Task: estimate the HSE06 result for TiNiCu₄Al₂ (No. 47).
Answer: ΔEf -0.1 eV per atom

Task: estimate the r2SCAN+rVV10 result for PtCoNi (P3m1) (remark: doubtful: it includes the strain energy of another functional's geometry).
Answer: ΔEf 0.0 eV per atom

Task: estimate the SOGGA11 result for TiCoPtAl (No. 119).
Answer: ΔEf -0.8 eV per atom

Task: estimate the optPBE-vdW result for Hf₂VSe₄Te₂ (No. 156) (remark: doubtful: it includes the strain energy of another functional's geometry).
Answer: ΔEf -0.9 eV per atom

Task: estimate the optPBE-vdW result for Pd₃Cu₂AgIn₂ (No. 160) (remark: doubtful: it includes the strain energy of another functional's geometry).
Answer: ΔEf -0.2 eV per atom

Task: estimate the HSE06 result for Ag₅Al₂ (No. 139).
Answer: ΔEf 0.0 eV per atom

Task: estimate the PBEsol result for double perovskite LiLa₂NbO₆.
Answer: ΔEf -3.1 eV per atom

Q: What does RPA@PBEsol give for Ti₃Ru (No. 225) (remark: doubtful: it includes the strain energy of another functional's geometry)?
A: The ΔEf is -0.2 eV per atom.

Task: estimate the PBEsol result for RuGe (No. 12).
Answer: ΔEf -0.1 eV per atom

Task: estimate the rSCAN result for La₃NiN₃ (No. 123) (remark: doubtful: it includes the strain energy of another functional's geometry).
Answer: ΔEf -1.4 eV per atom

Task: estimate the PBEsol result for FrRb₂TaTe₄ (No. 121).
Answer: ΔEf -0.7 eV per atom

Task: estimate the PET-OMat-S (machine-learned potential) result for NiCo2Si2 (Pmma).
Answer: ΔEf -0.5 eV per atom

Task: estimate the r2SCAN result for AuZnGa₂ (No. 63).
Answer: ΔEf -0.1 eV per atom

Q: What does PET-OMat-S (machine-learned potential) give for MnFe3Co2Pt4 (Pmm2)?
A: The ΔEf is -0.1 eV per atom.

Task: estimate the HSE06 result for Sc₃AsS (No. 11).
Answer: ΔEf -1.5 eV per atom

Task: estimate the rev-vdW-DF2 result for As₂S₂Se (No. 166).
Answer: ΔEf -0.2 eV per atom